regular Si-O bond near the interface of nitrided SiO2 on 4H-SiC(11-20), 0.7 Å into the amorphous SiO2 from interface 1, total charge 0, reaction: Si-O + H2O → Si-OH + H-O by r2SCAN (remark: one path at one site in one model; may include a change elsewhere in the stack; not checked against measurements) -> energy of the initial state relative to the neutral site alone and H2O in the gas 0.66 eV, energy of the transition state relative to the neutral site alone and H2O in the gas 1.91 eV, energy of the final state relative to the neutral site alone and H2O in the gas 1.61 eV